DFT results

| formula | symmetry | method | ρ(300 K) [μΩ cm] |
|---|---|---|---|
| MoWCSi | P3m1 | r2SCAN | 23.1 |